DFT results

4H-SiC (P6₃mc), Si-site As complexed with Si-site Mg (As_{Si}–Mg_{Si}), ground-state structure at each charge state q by HSE (remark: not checked against measurements) -> lowest principal value of the force dipole tensor at defect charge q = 0 (positive when it dilates the crystal) 10.4 eV, intermediate eigenvalue of the elastic dipole tensor in charge state 0 (positive for lattice expansion) 14.2 eV, maximum eigenvalue of the elastic dipole tensor Pij for q = 0 (positive = expansive) 15.9 eV
hydroxylated α-Al₂O₃(0001), with 5.1 terminal OH and 5.1 bridging OH per nm², reaction O-H* + GaMe3 → O-GaMe2* + CH4 (first ligand exchange), slab area 1.37 nm² per cell by RPBE//r2SCAN+rVV10 (remark: r2SCAN+rVV10 missed its lab check on barriers; includes a rearrangement after desorption) -> overall energy barrier including desorption (largest rise from any state to a subsequent one) 1.04 eV
bare Mo(110), band of the symmetric C-H stretch of CH3 bonded to C (2 modes per cell) at the reacting site after the step AlMe2(OiPr) → AlMe(OiPr)* + Me*, 1.1 nm² cell by r2SCAN+rVV10 (remark: such values missed their lab check in r2SCAN+rVV10; the product may have lower forms) -> harmonic vibrational frequency of the band's lowest mode 2992 cm-1, harmonic wave number of the uppermost mode in the band 3008 cm-1
IrSi (Pnma), unsupported nanowire of diameter 0.81 nm with its axis along [100], made, modeled as a periodic Ir₁₀Si₁₀ cell of 20 atoms by RPBE on rescaled r2SCAN geometries (remark: this method missed its lab check on elements' work functions; partly reconstructed from the ideal cut; counted from a Fermi level inside its gap) -> work function 4.70 eV
P63mc 4H-SiC with 2.78% O occupancy of the Si sublattice (1.3×10²¹ cm⁻³), supercell with periodic neutral dopants, hexagonal site, 4 nearest-neighbour C, lattice vectors of the undoped host (r2SCAN), site symmetry m, scalar-relativistic (no SOC) by TASK on r2SCAN geometries (remark: not checked against measurements; another form is close in energy, and other methods may prefer it) -> doping-induced shift of the lowest level of the split valence band edge (minority spin) -0.409 eV, share of the valence-band-edge spectral weight in its lowest-energy split component (minority spin) 11 %, energy shift on doping of the second-lowest component of the split valence band maximum in the minority-spin channel -0.100 eV, minority-spin spectral weight of the second-lowest level of the split valence band edge 8 %, shift on doping of the third-lowest level into which the valence band edge splits, minority spin 0.038 eV, spectral weight of the third-lowest split valence-band-edge level in the minority-spin channel 39 %
sinoite (Si₂N₂O), Si-site P complexed with Si-site P (P_{Si}–P_{Si}), charge -2, atom: P with 1 O at 1.70 Å and 1 N at 1.83 Å, part of the defect by PBEsol ΔSCF on r2SCAN geometries (remark: such values missed their lab check, which had only other elements) -> P 2p binding energy minus that of phosphorus substituting for silicon in charge state +1 -6.99 eV
CH₃CH(CH₃)OH* → CH₃C(CH₃)OH* + H* on Ir(111) precovered with 1.9 hfac nm⁻², 1.61 nm² cell, hfac: hexafluoroacetylacetonate by harmonic transition-state theory on r2SCAN+rVV10//rev-vdW-DF2 (remark: the same calculation in rev-vdW-DF2 missed its lab check on clean surfaces' barriers; the barrier may be too low, as DFT didn't follow the whole path; any barrier to entering the layer is left out; may be too fast, as any rise to the separated fragments isn't counted) -> decadic logarithm of the reactive sticking coefficient at 300 °C in the absence of blocking by the layer 0.0
the gas-phase abstraction Rh(MeCp)(chd) + NH2 → Rh(cyclo[C(CH2)CHCHCHCH])(chd) + NH3, chd: 1,3-cyclohexadiene by PW6B95-D3(BJ)//ωB97X-D3(BJ) (remark: the same calculation in ωB97M-V missed its lab check on activation energies) -> enthalpy of activation at 298 K (doublet pathway, from separated reactants) 11.7 kJ mol⁻¹
(0001) surface of GaN with an F : top-Ga ratio of 3 : 4, ligand transfer F* + Hacac → acac* + HF, which hands acac to a top Ga atom (originally bonded to 3 N and 3 F), 1.40 nm^2 surface supercell by HSE06-D3(BJ)//r2SCAN+rVV10 (remark: r2SCAN+rVV10 missed its lab check on barriers; a higher saddle may lie on the way; other bonds change too; the barrier may be largely the molecule's release from another site; the polar slab has an unscreened field) -> activation barrier relative to the adsorbed state 0.48 eV, transition state energy with respect to the separated reactants -2.61 eV, ETS − E_products(ads) 0.39 eV
perovskite BaZrO₃:Na,F (1 Na_Ba + 1 F_O per 8 f.u.), most favourable arrangement found, vanishing stress tensor, Amm2, pseudocubic setting a ≤ b ≤ c, single domain at 0 K, mechanically clamped by r2SCAN+rVV10 with PBEsol's Born charges and ε∞ (remark: this method missed its lab check; a very soft mode makes the permittivity uncertain along one axis) -> lowest principal static dielectric constant 42.6, middle principal value of the diagonalised static permittivity tensor 59.3, largest eigenvalue of the static dielectric tensor 75.7
reaction of HF with SiF₃–OSiH₃ (model compound for SiO₂) that cleaves the Si–O linkage in aqueous solution, etchant 1 mol dm⁻³, 1 additional explicit solvent water, associative mechanism by LC-ωPBE-D3(BJ)/SMD//B3LYP-D4 (remark: this method missed its lab check) -> free energy of activation ΔG_act (25 °C, max. rise from reactants or any prior minimum) 63.7 kJ mol⁻¹, base-10 logarithm of the per-bond Eyring rate in s⁻¹ at 25 °C and an etchant concentration of 1 mol L⁻¹ 1.6
a-InGaZnO (In:Ga:Zn = 5:1:3), O atom (neighbours Zn at 1.92 Å (which has 5 O), In at 2.12 Å (5 O), Zn at 2.13 Å (4 O), In at 2.17 Å (6 O); 2.51 Å from the defect) at interstitial H (charge -1; as H on metal; nearest metals Zn at 1.7 Å, In at 1.9 Å, In at 2.7 Å, In at 3.3 Å and Ga at 3.3 Å) by r²SCAN (remark: such values missed their lab check; a learned potential made the glass; usually not the lowest form at this charge) -> ¹⁷O quadrupolar coupling constant C_Q 2.63 MHz, EFG tensor asymmetry 0.29
Al–EtCp bond cleavage in Al(CH₃CH(CH₂)CH₃)(EtCp)*, giving Al(CH₃CH(CH₂)CH₃)* and EtCp*, on Al/Ru-terminated RuAl(110) by rev-vdW-DF2 (remark: this method puts whole depositions too far uphill; an adsorbate's ring lies on the surface, and has nearly left its metal) -> energy change of the surface reaction, each species adsorbed on its own -0.38 eV
lone Ti adatom on bare wurtzite ZnO(101̄0) by rev-vdW-DF2 (remark: the same calculation in r2SCAN+rVV10 missed its lab check on metal adatoms; a lower site may have been missed; the adatom is metastable, as it's lower once it enters or rearranges the surface) -> ΔE_ads from the free atom (negative = exothermic) -4.940 eV
bilayer of GaSe-type GaInS2 (S-Ga-In-S from the bottom) on GaSe-type GaInS2 (S-In-Ga-S from the bottom) sliding from AbbA BccB to AbbA CaaC stacking, registry given bottom first, anions in caps by LDA (remark: not checked against measurements) -> single-layer 2D elastic constant C11 76.4 N/m, single-layer 2D elastic constant C12 20.7 N/m
gaseous PMe2(NiPr2), name: (diisopropylamino)dimethylphosphine by ωB97M-V//ωB97X-D3(BJ) -> energy of the optimised cation relative to the vertically ionised molecule -0.77 eV
acetic acid adsorbed on bare NiO(100), coverage 0.73 per nm², reacted: split into C2H3O2 (on Ni) and H (on O), 1 O-H bond opened by RPBE-D3//r2SCAN+rVV10 (remark: not checked against measurements; no Hubbard U; other products may be lower) -> energy of reactive adsorption from the gas phase, negative for exothermic adsorption -1.03 eV
beta-Si₃N₄, Si-site Hf complexed with a N monovacancy (Hf_{Si}–V_{N}), N site, CN = 3 (Si), d_avg = 1.74 Å, M = 1 μB (q = -2), 0 μB (q = -3) by HSE (remark: such barriers missed their lab check, and real ones can be far lower) -> classical electron capture barrier at charge -2 from the configuration coordinate diagram 0.09 eV, Marcus barrier for electron capture in charge state -2 0.11 eV
added boron atom in amorphous Ru₅₀Ta₅₀, in one cell, at the most stable site, with nearby atoms Ru 2.11, Ru 2.14, Ru 2.19, Ru 2.31, Ta 2.37, Ta 2.46, Ta 2.55, Ta 2.80 Å away by r²SCAN (remark: a learned potential made the glass) -> lowest of the three B vibrational frequencies with host atoms fixed 441 cm-1, frequency of the second-lowest of the three boron vibrational modes with the host held fixed 472 cm-1, ν_max of the three B modes (host fixed) 627 cm-1
F on O's site in amorphous InGaZnO4, at an O site originally bonded to Ga at 1.85 Å, Zn at 2.05 Å, In at 2.16 Å, In at 2.55 Å by r²SCAN (remark: a learned potential made the glass; not checked against measurements; one site in one model) -> Fermi level, counted upwards from the conduction band minimum, at which the ion takes two electrons and parts into a neutral O vacancy and a distant ion (charge +1) 0.78 eV
ZB AlN containing 4.17% strontium and 4.17% titanium (cation basis), no applied stress, one SQS realization with cell contents Al₄₄Sr₂Ti₂N₄₈ by r2SCAN+rVV10 -> V per cation 21.61 Å3
a-SnO₂, reaction Sn-O + H2O → Sn-OH + H-O of one molecule with one Sn-O bond, for one representative 2.04 Å Sn–O bond, attacked Sn coordinated by 7 O, leaving O by 3 Sn, at 109° and 133° to the breaking bond by PBE0-D3(BJ) on r2SCAN+rVV10 geometries (remark: barely checked against measurements; a learned potential made the glass; probably about 0.2 eV too low, to judge by coupled cluster on molecules; the search is unsure in glasses with a metal) -> ETS (vs. free gas + empty glass) 2.48 eV
monoclinic ZrO₂, Zr-site Al complexed with O-site N (Al_{Zr}–N_{O}), charge -1, spin 1/2, on the O site with 3 Zr at a mean 2.09 Å, about C1 symmetry, nucleus: N with 1 Al at 2.00 Å and 2 Zr at 2.20 to 2.22 Å, part of the defect and with the most spin by r2SCAN on HSE06 geometries (remark: this charge is never the stable one) -> quadrupolar coupling constant CQ for nitrogen-14 6.05 MHz, net spin within the atom's Voronoi cell 0.871 electrons
cubic Y2O3 (Ia-3), Al on Y's site next to Ge on Y's site, charge 0, spin 1/2, on the Y site with 6 O at a mean 2.28 Å and the Y site with 6 O at a mean 2.28 Å, about C1 symmetry, nucleus: O with 3 Y at 2.16 to 2.23 Å, 2.63 Å from the atom with the most spin by PBEsol on HSE06 geometries (remark: this charge is never the stable one) -> isotropic hyperfine interaction with the oxygen-17 nucleus -34.8 MHz, ¹⁷O anisotropic hfi parameter (A∥ − a)/2 -9.45 MHz, nuclear quadrupole coupling constant of ¹⁷O -2.04 MHz, net spin within the atom's Voronoi cell 0.078 electrons